Calculated properties

hexagonal TaS2 (0001)/tetragonal MoSi2 (110) by r2SCAN+rVV10 → work of separation 1.37 J/m², shortest distance across 2.33 Å, contact potential 2.01 eV
A15 Nb3Te (100)/triclinic HfZrO4 (001) [baddeleyite (001)] by r2SCAN+rVV10 → shortest distance across 2.11 Å, interface dipole -0.430 eV
cubic YPt3 (100)/monoclinic Al2O3 (100) by r2SCAN+rVV10 → shortest distance across 2.43 Å, interface dipole 1.48 eV
tetragonal InPS4 (100)/monoclinic Te2O5 (001) heterostructure by r2SCAN+rVV10 with HSE06 band edges → valence offset (film less substrate) 1.58 eV, conduction offset (film less substrate) 1.72 eV
fcc Ni (100)/polar orthorhombic ZrO2 (100) by r2SCAN+rVV10 → shortest distance across 1.96 Å, interface dipole 0.559 eV
Ta on Ga2AsSb(001) by r2SCAN with HSE06 band edges (remark: this method failed a lab check: a barrier's change between two contacts on one III–V crystal; this method failed a lab check: a barrier's change between two nitrides or other such compounds on Si or Ge) → electron barrier 0.225 eV, hole barrier 0.187 eV
cubic GeTe (110)/SiO2 (100) (P41212) by r2SCAN+rVV10 → shortest distance across 1.81 Å
F-43m InSb(110) on P63mc CdS(11-20) by r2SCAN+rVV10 → work of separation 0.379 J/m², shortest distance across 2.53 Å, interface dipole -0.233 eV
hexagonal YB2 (11-20)/orthorhombic PdSe2 (001) stack by r2SCAN+rVV10 with HSE06 band edges (remark: this method failed a lab check: a barrier's change between two metals on one substrate) → hole barrier 0.283 eV
trigonal MgI2 (0001)/rhombohedral KPrS2 (0001) by r2SCAN+rVV10 → work of separation 0.173 J/m², shortest distance across 3.67 Å, interface dipole 0.365 eV
P3m1 CuScS2(11-20) on P4/nmm ThOS(001) by r2SCAN+rVV10 with HSE06 band edges → valence offset (film less substrate) 1.34 eV, conduction offset (film less substrate) 1.34 eV
Fd-3m LaRh2(100) on Fm-3m Li2O(111), fit 2 by r2SCAN+rVV10 with HSE06 band edges (remark: this method failed a lab check: a barrier's change between two metals on one substrate) → electron barrier 3.07 eV, hole barrier 3.60 eV
TiN (001)–Sc2O3 (110) interface by r2SCAN+rVV10 (remark: this method failed a lab check: a work of adhesion's change between two substrates) → contact angle 95.7 degrees
rhombohedral TlErS2 (0001)/cubic SnTe (111) heterostructure by r2SCAN+rVV10 with HSE06 band edges (remark: 4f levels left out) → valence offset (film less substrate) -0.243 eV, conduction offset (film less substrate) 1.31 eV
cubic ScPd3 (100)/fcc Cu (111), fit 2 by r2SCAN+rVV10 → work of separation 3.20 J/m², shortest distance across 2.41 Å, contact potential -0.224 eV
Sn (100)–NaCl (001) interface by r2SCAN+rVV10 with HSE06 band edges → electron barrier 3.05 eV